Formula, Symmetry, System, Theory, Remark, Result
monoclinic ZrSnS₂Se₂, No. 12, -, LDA, doubtful: the gap is so narrow that the bands may be crossed or inverted, calculated band gap 0.06 eV
cubic Sc₃AlIr₄, No. 229, -, PBEsol, -, energy of formation -0.99 eV per atom
rhombohedral ordered Sr₀.₅Ca₀.₅S, No. 166, -, SCAN+rVV10, -, mean electron mass 0.41 electron masses
KNaLiVS4, I-4, on the lattice of KNaLiVSe4, r²SCAN, without LO-TO splitting, top optical phonon 452 cm⁻¹
Ca4Mn4Sn3Ge, I4mm, -, r²SCAN, not the ground state; doubtful, elastic constant C44 33.29 GPa; Poisson's ratio (Hill average) 0.243; longitudinal speed of sound in a polycrystal 4.449 km/s; transverse speed of sound in a polycrystal 2.593 km/s; elastic Debye temperature 294.0 K
WTi2Si6, C222, -, mBEEF, -, volume 13.5 Å³ per atom
tetragonal sodium tetrafluoridobromate(III), No. 82, -, PBEsol, doubtful, density 2.466 g/cm³; lattice constant a 7.264 Å; lattice constant c 4.565 Å
rhombohedral HgPbF₆, No. 148, -, DD-RSH-CAM, -, calculated band gap 5.74 eV